Simulation summary

hexagonal Ca3 S1 Te2 in P6₃/mmc, neutral S-site vacancy, 36-atom simulation cell by HSE06 -> mean outward shift of the defect site's first shell of neighbours 0.071 Å, largest shift of a host atom 0.074 Å
rhombohedral Cd9 Se8 Sn1 in R3m, pair in the far arrangement by HSE06 (remark: doubtful: it includes the strain energy of another functional's geometry) -> interaction energy of the pair (negative for attraction) -0.389 eV
monoclinic Ba1 F10 Ga2 Sr1 in C2 by PBEsol (remark: doubtful) -> hole mass (harmonic mean over directions) 8.817 m_e
tetragonal B2 C1 La1 Pt2 (100) in I4/mmm, 7.7 Å thin film by r2SCAN -> mean distance to the nearest neighbour 1.921 Å, distance between the film's outermost nuclei 6.013 Å, shortest distance between two atoms 1.472 Å
WSi4C5 in P3m1, Ge substituting for Si (site 2 of 4), 1 in 16 by PBEsol -> substitution energy 1.33 eV
rhombohedral I6 Na2 U1 in R3̄, 2D sheet, number of layers: 1 by r²SCAN+SOC -> magnetic moment 0.21 μB/atom
monoclinic Br2 I4 Rb2 Tc1 (001) in C2/m, 12.6 Å thin film by MS-B86bl -> density of states within about 0.2 eV of the Fermi level 1.388 states/eV per atom
orthorhombic Co1 Fe1 Si1 in Pnma by PBEsol -> density of states within about 0.4 eV of the Fermi level 1.139 states/eV per atom, spin polarisation near the Fermi level -27.81 %, largest spin moment on one atom 1.407 μB